Simulation summary

MgAgAs-type PtTiGe / PBEsol (remark: without LO-TO splitting) / highest phonon wavenumber at q = 0 (without LO–TO splitting): 248 cm^-1